Simulation summary

the reaction Al(CH3)2I* → Al(CH3)2* + I* on Mo(111) | harmonic transition-state theory on r²SCAN+rVV10//rev-vdW-DF2 (remark: the same calculation in rev-vdW-DF2 missed its lab check on barriers) | log10 of the forward rate coefficient in s⁻¹ at 200 °C 11.0 | log10 of the forward rate coefficient in s⁻¹ at 300 °C 11.2 | log10 of the forward rate coefficient in s⁻¹ at 400 °C 11.3 | log10 of the site-normalized backward rate constant in s⁻¹ at unit coverages, 300 °C 6.1 | log10 of the reactive sticking probability at 300 °C 0.0
reaction RuCp(CO)* → Ru(Cp)* + CO* on Ru(10-15) | harmonic transition-state theory on rev-vdW-DF2 (remark: this method missed its lab check on barriers) | log10 of the forward rate coefficient in s⁻¹ at 200 °C 10.2 | log10 of the forward rate coefficient in s⁻¹ at 300 °C 10.8 | log10 of the forward rate coefficient in s⁻¹ at 400 °C 11.1 | log10 of the site-normalized backward rate constant in s⁻¹ at unit coverages, 300 °C 9.5
dissociation of adsorbed CH3Cl into adsorbed CH3 and Cl on Ir(111) | harmonic transition-state theory on RPBE//rev-vdW-DF2 (remark: a stray imaginary mode, so a lower structure may lie near; the program warned about an electronic state; the reactant is unbound in this method, so this means little) | log10 of the forward rate coefficient in s⁻¹ at 200 °C 0.5 | log10 of the forward rate coefficient in s⁻¹ at 300 °C 2.8 | log10 of the forward rate coefficient in s⁻¹ at 400 °C 4.4